Simulation summary

According to r2SCAN with HSE06 band edges, H in an interstitial position (H$_\text{i}$) in Ca$_3$AsN [Pnma, orthorhombic] (growth conditions giving the lowest defect formation energy) has a formation energy (E$_F$ = E$_g$/2) of 0.69 eV.
At the r²SCAN level, a (010)-oriented surface of CsN$_3$O$_4$ (cesium dinitramide) [Pca2$_1$, orthorhombic] (terminated by O over N and, on the other side, terminated by O over O and O) shows a mean specific surface energy of 0.10 J/m^2, an occupied surface-state energy relative to the VBM of 0.21 eV and an average isotropic surface stress (positive = tensile) of 0.0 N/m.
According to HSE06, the (10-10) surface of Mg4CdS5 [P3m1] (ending in Mg3Cd2S5 over Mg5S5, from the bulk band edges) has a valence band maximum below the vacuum level of 6.64 eV.
At the r²SCAN level, NiPd$_5$ (001) [P4/mmm, tetragonal] (terminated by Pd over Pd, Pd, Pd and Ni) shows an electron work function of 5.07 eV.
According to r2SCAN+rVV10 with HSE06 band edges, La at the Ba position (La$_\text{Ba}$) in Ba$_3$InSe$_4$Br [I4/mcm, tetragonal] (lattice site 8h, frac. coords 0.15 0.65 0, in the growth limit where the defect forms most readily) has an E$_{form}$ at the VBM (q = +1) of -1.26 eV and an E$_{form}$ at the VBM (q = -1) of 4.06 eV.
At the r²SCAN level, BaPd$_5$ (10-11) [P6/mmm, hexagonal] (terminated by half a layer of Pd over Pd and Pd and, on the other side, terminated by half a layer of Pd over BaPd$_2$) shows a mean specific surface energy of 1.32 J/m^2 and an average isotropic surface stress (positive = tensile) of 1.3 N/m.
At the HSE06 level, a random solid solution of HgTe$_{0.5}$S$_{0.5}$ [P3$_2$21, trigonal] shows a calculated bandgap energy of 1.49 eV.
At the r²SCAN level, Cu$_5$Sc$_5$O$_{13}$ (211) [P1, triclinic] (terminated by O over O and 2 O, from the bulk band edges) shows an electron affinity (EA) of 5.38 eV.